Pnnm CaBr2(110) on P2/c InNbO4(110) / r2SCAN+rVV10 / work of separation (WoS): 0.612 J m⁻² / minimum distance across the interface d_min: 2.14 Å / interface dipole potential: 1.42 eV
orthorhombic Sr2Ta2O7(010) grown on tetragonal Si3Ge(112) [diamond structure (110)] / r2SCAN+rVV10 / work of separation (WoS): 1.16 J m⁻² / minimum distance across the interface d_min: 1.75 Å / interface dipole potential: -2.49 eV